First-principles data

Formula  Space group  Case  Theory  Remark  Result
gaseous WH2Br3  -  -  ωB97X-D3(BJ)  -  total dipole moment 0.55 D
elementary step Si3H8* → SiH3SiHSiH3* + H* on the Ni/Si-terminated NiSi(111) surface precovered by 1.9 acac nm⁻²  -  1.54 nm² cell, acac: acetylacetonate  r²SCAN+rVV10//rev-vdW-DF2  not checked against measurements; an adsorbed state may be short-lived  reaction energy for separately adsorbed reactants and products -1.42 eV
amorphous In-Ga oxide (In:Ga = 1:5)  -  In atom (neighbours O at 2.01, 2.05, 2.12, 2.14 and 2.35 Å; nearest metal Ga at 2.99 Å; 5.05 Å from the defect) at an O vacancy with one H 3.1 Å away (charge 0; as a hydroxyl; the missing O was bonded to 1 In and 2 Ga; the metals nearest to the vacant site are Ga at 1.5 Å, Ga at 1.5 Å, Ga at 3.0 Å, In at 3.0 Å and In at 3.4 Å)  r²SCAN  not checked against measurements; a learned potential made the glass; this method's Ga and In couplings were 30 to 70% too small in two measured radicals; the isotropic part lacks core polarization; this form is never the stable one in HSE06  ¹¹⁵In hyperfine tensor average (Axx + Ayy + Azz)/3 271 MHz; A_min(¹¹⁵In) (hyperfine principal value of smallest magnitude) 269 MHz; ¹¹⁵In hyperfine coupling tensor principal component (intermediate in magnitude) 271 MHz; ¹¹⁵In hyperfine coupling tensor principal component (largest in magnitude) 272 MHz
cubic Al (aluminum)  Fm-3m, #225  Ru randomly substituted for Al, c = 12.0/100 per lattice site  PBEsol  -  typical nearest-neighbour Ru–Ru separation 3.08 angstrom; typical interatomic distance from ruthenium to the closest aluminum atom 2.61 angstrom; typical nearest-neighbour Al–Al separation 2.70 angstrom
amorphous Ga-Zn oxide (Ga:Zn = 5:1)  -  O atom (bonded to 3 Ga at 1.82 to 1.95 Å), defect-free, quenched sample 5  HSE06 on r²SCAN geometries  such values missed their lab check; a learned potential made the glass  ¹⁷O quadrupolar coupling constant C_Q 6.50 MHz
the gas-phase abstraction SiH3N(CH3)2 + O → SiH3N(CH2)(CH3) + OH  -  -  transition-state theory with Eckart tunneling on ωB97M-V//ωB97X-D3(BJ)  -  base-10 logarithm of the limiting high-pressure rate constant k∞ in cm³ molecule⁻¹ s⁻¹ at 100 °C -11.5; base-10 logarithm of the limiting high-pressure rate constant k∞ in cm³ molecule⁻¹ s⁻¹ at 200 °C -11.5; base-10 logarithm of the limiting high-pressure rate constant k∞ in cm³ molecule⁻¹ s⁻¹ at 300 °C -11.6; base-10 logarithm of the limiting high-pressure rate constant k∞ in cm³ molecule⁻¹ s⁻¹ at 400 °C -11.6
c-indium(III) oxide  -  N_{O}–Mg_{In}, charge +1, spin 1/2, on the In site with 6 O at a mean 2.19 Å, about C1 symmetry, nucleus: O with 1 N at 1.37 Å and 1 Mg at 2.12 Å, 1.37 Å from the atom with the most spin  DD-PBE0 on HSE06 geometries  -  isotropic part of the ¹⁷O hyperfine tensor -24.0 MHz; A_dip(¹⁷O) (A∥ = A_iso + 2A_dip) -42.0 MHz; electric quadrupole interaction constant eQV_zz/h of O-17 -11.3 MHz; ∫(ρ↑ − ρ↓) dV over the atom's Voronoi cell 0.234 electrons
wurtzite Zn0.67Mg0.33O doped with Na on 8.33% of cation sites and charge-compensated by vacancies on 4.17% of the O sites  -  single-domain, fully relaxed Zn28Mg16Na4O46 supercell, one special quasi-random structure  LDA  not checked against measurements  stiffness coefficient C11 169 GPa; stiffness coefficient C12 101 GPa; stiffness coefficient C13 88 GPa; stiffness coefficient C33 155 GPa; stiffness coefficient C44 35 GPa